Calculated properties

- amorphous In-Ga-O with In:Ga = 3:1, In atom (with a share of the trapped electrons; neighbours O at 2.16, 2.18, 2.25, 2.44 and 2.52 Å; nearest metal In at 3.24 Å; 2.05 Å from the defect) at an O vacancy (charge 0; the missing O was bonded to 4 In; nearest metals In at 1.8 Å, In at 2.0 Å, In at 2.4 Å, In at 2.6 Å and In at 3.3 Å): r2SCAN ΔSCF (remark: not checked against measurements; a learned potential made the glass; it may ionize in a larger cell) In 3d core-level shift (CLS) from the mean In binding energy in the pristine film -0.06 eV
- amorphous InGaZnO4 capped with amorphous SiO2, In atom (bonded to 3 O at 2.03 to 2.18 Å and 1 In at 2.75 Å; 2.9 Å from the defect's centre; 1.1 Å into the amorphous InGaZnO4 from the interface) at an O vacancy with added H (charge +1; 1.3 Å into the amorphous SiO2 from the interface) in a stack: r2SCAN ΔSCF on HSE06 geometries (remark: atoms' shifts narrowly missed their lab check; one small model of the interface; includes a wider rearrangement of the stack; atoms move off their sites; the passivant doesn't stay bonded at the defect; a lower structure may be missing) In 3d BE shift vs. the same atom without the defect -0.22 eV
- amorphous In-Zn-O with In:Zn = 2:1, In atom (neighbours O at 2.09, 2.16, 2.19, 2.23 and 2.32 Å; H at 1.87 Å; nearest metal In at 3.00 Å; 1.87 Å from the defect) at interstitial H (charge -1; as H on metal; nearest metals In at 1.9 Å, In at 1.9 Å, In at 2.5 Å, In at 3.1 Å and In at 3.4 Å): HSE06 ΔSCF on r2SCAN geometries (remark: not checked against measurements; a learned potential made the glass; the structure isn't a minimum in HSE06; usually not the lowest form at this charge; includes a lasting rearrangement of the glass; without the cell's charged background, about 0.2 eV higher per unit of positive charge) In 3d core-level shift (CLS) from the mean In binding energy in the pristine film -0.03 eV
- amorphous Al2O3 on amorphous InGaZnO4, In atom (bonded to 4 O at 2.07 to 2.31 Å and 1 S at 2.46 Å; bonded to the added S; 1.2 Å into the amorphous InGaZnO4 from the interface) at an O vacancy with added S (charge 0; 0.3 Å into the amorphous Al2O3 from the interface) in a stack: HSE06 ΔSCF (remark: atoms' shifts narrowly missed their lab check; one small model of the interface; includes a wider rearrangement of the stack) In 3d BE shift (reference: mean peak position inside the amorphous InGaZnO4, defect absent) 0.52 eV
- a-InGaZnO (In:Ga:Zn = 10:1:1), In atom (with a share of the trapped electrons; neighbours O at 2.16, 2.18 and 2.19 Å; nearest metal In at 3.20 Å; 1.82 Å from the defect) at an O vacancy (charge 0; the missing O was bonded to 4 In; nearest metals In at 1.8 Å, In at 2.0 Å, In at 2.4 Å, In at 2.7 Å and In at 3.9 Å): HSE06 ΔSCF on r2SCAN geometries (remark: not checked against measurements; a learned potential made the glass) In 3d core-level shift (CLS) from the mean In binding energy in the pristine film -0.31 eV
- amorphous In-Ga-Zn oxide (In:Ga:Zn = 1:4:1), In atom (with a share of the trapped electrons; neighbours O at 2.07, 2.18, 2.34 and 2.47 Å; nearest metal Ga at 2.64 Å; 1.81 Å from the defect) at an O vacancy (charge 0; the missing O was bonded to 1 In, 1 Ga and 1 Zn; nearest metals Ga at 1.5 Å, In at 1.8 Å, Zn at 2.5 Å, Ga at 3.3 Å and Ga at 3.5 Å): r2SCAN ΔSCF (remark: not checked against measurements; a learned potential made the glass) In 3d core-level shift (CLS) from the mean In binding energy in the pristine film -0.49 eV
- gallium(III) nitride, complex of indium on the gallium site and magnesium on the gallium site, charge -1, atom: In with 4 N at 2.08 to 2.13 Å, part of the defect: HSE06 ΔSCF on r2SCAN geometries (remark: such values missed their lab check, which had only other elements) In 3d XPS chemical shift vs. In on the Ga site (q = 0) -0.48 eV
- a-InGaZnO (In:Ga:Zn = 1:1:2), In atom (with a share of the trapped electrons; neighbours O at 2.07, 2.20, 2.23, 2.35 and 2.40 Å; nearest metal Zn at 3.02 Å; 1.93 Å from the defect) at an O vacancy (charge 0; the missing O was bonded to 2 In, 1 Ga and 1 Zn; nearest metals Ga at 1.6 Å, In at 1.9 Å, Zn at 2.3 Å, In at 2.7 Å and Ga at 3.0 Å): r2SCAN ΔSCF (remark: not checked against measurements; a learned potential made the glass; includes a lasting rearrangement of the glass) In 3d core-level shift (CLS) from the mean In binding energy in the pristine film -0.31 eV
- amorphous In-Zn oxide (In:Zn = 1:1), In atom (with a share of the trapped electrons; neighbours O at 2.13, 2.18, 2.22, 2.25 and 2.62 Å; nearest metal Zn at 2.74 Å; 1.96 Å from the defect) at an O vacancy (charge 0; the missing O was bonded to 3 In and 1 Zn; nearest metals Zn at 1.6 Å, In at 2.0 Å, In at 2.0 Å, In at 2.9 Å and In at 3.1 Å): LAK ΔSCF on r2SCAN geometries (remark: not checked against measurements; a learned potential made the glass) In 3d core-level shift (CLS) from the mean In binding energy in the pristine film -0.13 eV
- amorphous In-Ga-O with In:Ga = 1:1, In atom (with a share of the trapped electrons; neighbours O at 2.07, 2.09, 2.18 and 2.40 Å; nearest metal In at 2.66 Å; 2.68 Å from the defect) at interstitial H (charge -1; as a hydroxyl; nearest metals Ga at 2.3 Å, Ga at 2.6 Å, In at 2.6 Å, Ga at 2.6 Å and In at 2.7 Å): HSE06 ΔSCF on r2SCAN geometries (remark: not checked against measurements; a learned potential made the glass; metals trap two of the electrons, and in HSE06 such forms are almost never as stable as charge +1; includes a lasting rearrangement of the glass; without the cell's charged background, about 0.2 eV higher per unit of positive charge) In 3d core-level shift (CLS) from the mean In binding energy in the pristine film -0.48 eV
- amorphous In-Ga-O with In:Ga = 1:2, In atom (neighbours O at 2.02, 2.07, 2.10, 2.20 and 2.30 Å; nearest metal Ga at 3.01 Å; 2.72 Å from the defect) at an O vacancy (charge +2; the missing O was bonded to 3 In and 1 Ga; nearest metals Ga at 2.3 Å, In at 2.3 Å, In at 2.4 Å, In at 2.7 Å and Ga at 2.9 Å): LAK ΔSCF on r2SCAN geometries (remark: not checked against measurements; a learned potential made the glass; without the cell's charged background, about 0.2 eV higher per unit of positive charge) In 3d core-level shift (CLS) from the mean In binding energy in the pristine film 0.02 eV
- amorphous In-Zn-O with In:Zn = 5:1, In atom (neighbours O at 2.14, 2.15, 2.19, 2.20, 2.25 and 2.32 Å; nearest metal In at 3.27 Å; 2.37 Å from the defect) at interstitial H (charge +1; as a hydroxyl; nearest metals Zn at 2.3 Å, In at 2.4 Å, In at 2.4 Å, In at 2.6 Å and In at 3.7 Å): LAK ΔSCF on r2SCAN geometries (remark: not checked against measurements; a learned potential made the glass; without the cell's charged background, about 0.2 eV higher per unit of positive charge) In 3d core-level shift (CLS) from the mean In binding energy in the pristine film 0.10 eV
- amorphous In-Ga-Zn oxide (In:Ga:Zn = 3:1:1), In atom (neighbours O at 2.06, 2.12, 2.12, 2.14 and 2.18 Å; nearest metal Zn at 3.02 Å), defect-free, quenched sample 6: HSE06 ΔSCF on r2SCAN geometries (remark: not checked against measurements; a learned potential made the glass) In 3d core-level shift (CLS) from the mean In binding energy in the pristine film -0.06 eV
- amorphous In-Ga-Zn oxide (In:Ga:Zn = 2:1:2), In atom (with a share of the trapped electrons; neighbours O at 2.08, 2.12 and 2.13 Å; nearest metal Ga at 2.65 Å; 2.03 Å from the defect) at an O vacancy holding one H (charge -1; as H on metal; the missing O was bonded to 1 In, 1 Ga and 1 Zn; nearest metals Ga at 1.5 Å, Zn at 1.9 Å, In at 2.0 Å, Zn at 3.4 Å and Zn at 3.7 Å): LAK ΔSCF on r2SCAN geometries (remark: not checked against measurements; a learned potential made the glass; it may ionize in a larger cell; metals trap two of the electrons, and in HSE06 such forms are almost never as stable as charge +1; without the cell's charged background, about 0.2 eV higher per unit of positive charge) In 3d core-level shift (CLS) from the mean In binding energy in the pristine film -0.84 eV
- amorphous Al2O3 on amorphous In3GaZn2O8, In atom (bonded to 4 O at 1.99 to 2.23 Å; 2.6 Å from the defect's centre; 7.2 Å into the amorphous In3GaZn2O8 from the other interface) at an O vacancy (charge +2; 5.2 Å into the amorphous In3GaZn2O8 from the interface) in a stack: HSE06 ΔSCF (remark: atoms' shifts narrowly missed their lab check; one small model of the interface; includes a wider rearrangement of the stack) In 3d BE shift (reference: mean peak position inside the amorphous In3GaZn2O8, defect absent) 0.98 eV
- amorphous In2O3, In atom (with a share of the trapped electrons; neighbours O at 2.14, 2.17 and 2.18 Å; H at 2.08 Å; nearest metal In at 2.85 Å; 1.69 Å from the defect) at an O vacancy holding one H (charge -1; as H on metal; the missing O was bonded to 3 In; nearest metals In at 1.7 Å, In at 1.9 Å, In at 2.2 Å, In at 3.3 Å and In at 3.7 Å): HSE06 ΔSCF on r2SCAN geometries (remark: not checked against measurements; a learned potential made the glass; the structure isn't a minimum in HSE06; it may ionize in a larger cell; metals trap two of the electrons, and in HSE06 such forms are almost never as stable as charge +1; without the cell's charged background, about 0.2 eV higher per unit of positive charge) In 3d core-level shift (CLS) from the mean In binding energy in the pristine film -0.21 eV
- a-InGaZnO (In:Ga:Zn = 2:1:3), In atom (with a share of the trapped electrons; neighbours O at 2.13, 2.29, 2.34, 2.56 and 2.57 Å; nearest metal Zn at 2.61 Å; 2.85 Å from the defect) at interstitial H (charge -1; as a hydroxyl; nearest metals Zn at 2.5 Å, Zn at 2.6 Å, Zn at 2.6 Å, Ga at 2.7 Å and In at 2.7 Å): HSE06 ΔSCF on r2SCAN geometries (remark: not checked against measurements; a learned potential made the glass; it may ionize in a larger cell; metals trap two of the electrons, and in HSE06 such forms are almost never as stable as charge +1; without the cell's charged background, about 0.2 eV higher per unit of positive charge) In 3d core-level shift (CLS) from the mean In binding energy in the pristine film -0.65 eV
- a-InGaZnO (In:Ga:Zn = 1:3:2), In atom (with a share of the trapped electrons; neighbours O at 2.13, 2.17 and 2.17 Å; nearest metal In at 2.90 Å; 3.88 Å from the defect) at interstitial H (charge -1; as a hydroxyl; nearest metals Zn at 2.6 Å, Zn at 2.7 Å, Ga at 2.7 Å, In at 2.8 Å and Ga at 2.9 Å): HSE06 ΔSCF on r2SCAN geometries (remark: not checked against measurements; a learned potential made the glass; metals trap two of the electrons, and in HSE06 such forms are almost never as stable as charge +1; without the cell's charged background, about 0.2 eV higher per unit of positive charge) In 3d core-level shift (CLS) from the mean In binding energy in the pristine film -0.28 eV
- a-InGaZnO (In:Ga:Zn = 3:2:1), In atom (with a share of the trapped electrons; neighbours O at 2.04, 2.08, 2.18 and 2.24 Å; H at 2.27 Å; nearest metal In at 2.97 Å; 2.27 Å from the defect) at an O vacancy holding one H (charge -1; as H on metal; the missing O was bonded to 1 In, 2 Ga and 1 Zn; nearest metals Ga at 1.8 Å, Ga at 2.2 Å, In at 2.5 Å, Ga at 3.0 Å and Zn at 3.2 Å): LAK ΔSCF on r2SCAN geometries (remark: not checked against measurements; a learned potential made the glass; it may ionize in a larger cell; metals trap two of the electrons, and in HSE06 such forms are almost never as stable as charge +1; includes a lasting rearrangement of the glass; without the cell's charged background, about 0.2 eV higher per unit of positive charge) In 3d core-level shift (CLS) from the mean In binding energy in the pristine film -0.20 eV
- amorphous In-Ga-O with In:Ga = 1:5, In atom (with a share of the trapped electrons; neighbours O at 2.12, 2.14, 2.17 and 2.29 Å; nearest metal Ga at 2.66 Å; 1.8 Å from the defect) at an O vacancy (charge 0; the missing O was bonded to 1 In and 2 Ga; nearest metals Ga at 1.5 Å, In at 1.8 Å, Ga at 2.3 Å, Ga at 3.2 Å and Ga at 3.4 Å): LAK ΔSCF on r2SCAN geometries (remark: not checked against measurements; a learned potential made the glass) In 3d core-level shift (CLS) from the mean In binding energy in the pristine film -0.21 eV
- indium(III) phosphide, cadmium on the indium site, charge -1, atom: In with 4 P at 2.53 to 2.57 Å, 4.2 Å from the defect: HSE06 ΔSCF on r2SCAN geometries (remark: such values missed their lab check, which had only other elements; one k-point can split like atoms by about 0.3 eV) In 3d core-level shift relative to the perfect crystal -0.30 eV
- amorphous In-Ga-O with In:Ga = 2:1, In atom (neighbours O at 2.04, 2.05, 2.10, 2.16 and 2.35 Å; nearest metal In at 3.07 Å; 2.32 Å from the defect) at interstitial H (charge +1; as a hydroxyl; nearest metals In at 2.3 Å, Ga at 2.4 Å, Ga at 2.7 Å, In at 3.0 Å and In at 3.2 Å): HSE06 ΔSCF on r2SCAN geometries (remark: not checked against measurements; a learned potential made the glass; without the cell's charged background, about 0.2 eV higher per unit of positive charge) In 3d core-level shift (CLS) from the mean In binding energy in the pristine film 0.00 eV
- a-InGaZnO (In:Ga:Zn = 4:1:1), In atom (with a share of the trapped electrons; neighbours O at 2.19, 2.21, 2.24, 2.30 and 2.42 Å; nearest metal In at 2.86 Å; 2.58 Å from the defect) at an O vacancy holding one H (charge -1; as H on metal; the missing O was bonded to 3 In; nearest metals In at 1.4 Å, In at 2.2 Å, In at 2.6 Å, In at 3.6 Å and Ga at 3.8 Å): r2SCAN ΔSCF (remark: not checked against measurements; a learned potential made the glass; metals trap two of the electrons, and in HSE06 such forms are almost never as stable as charge +1; includes a lasting rearrangement of the glass; without the cell's charged background, about 0.2 eV higher per unit of positive charge) In 3d core-level shift (CLS) from the mean In binding energy in the pristine film -0.21 eV
- amorphous InGaZn4O7 capped with amorphous HfO2, added In atom (bonded to 5 O at 2.00 to 2.30 Å; 0.6 Å into the amorphous HfO2 from the interface) at In on Hf's site (charge -1; 0.6 Å into the amorphous HfO2 from the interface) in a stack: HSE06 ΔSCF (remark: atoms' shifts narrowly missed their lab check; one small model of the interface; includes this model's interface dipole) In 3d BE shift (reference: mean peak position inside the amorphous InGaZn4O7, defect absent) -0.80 eV
- a-InGaZnO (In:Ga:Zn = 2:3:1), In atom (with a share of the trapped electrons; neighbours O at 2.13, 2.13, 2.18 and 2.54 Å; nearest metal Ga at 2.62 Å; 1.84 Å from the defect) at an O vacancy holding one H (charge -1; as H on metal; the missing O was bonded to 1 In and 2 Ga; nearest metals Ga at 1.7 Å, In at 1.8 Å, Ga at 2.1 Å, Ga at 3.0 Å and Ga at 3.5 Å): r2SCAN ΔSCF (remark: not checked against measurements; a learned potential made the glass; the structure isn't a minimum in HSE06; metals trap two of the electrons, and in HSE06 such forms are almost never as stable as charge +1; includes a lasting rearrangement of the glass; without the cell's charged background, about 0.2 eV higher per unit of positive charge) In 3d core-level shift (CLS) from the mean In binding energy in the pristine film -0.42 eV